DFT results

defect complex V_O + 2 F near the heterointerface of an amorphous SiO₂ film on amorphous InGaZnO₄, within non-crystalline SiO₂, 0.3 Å from interface no. 1; r²SCAN (remark: one site in one model; a nearby site is lower; a lower state of another sort isn't counted; not checked against measurements); energy change on passivation, atoms exchanged with F₂ molecules, Fermi level at midgap of amorphous InGaZnO₄ (negative if exothermic): -6.52 eV; energy of the passivation reaction with 2 HF that releases H₂ (negative = exothermic), EF at midgap of amorphous InGaZnO₄: -0.88 eV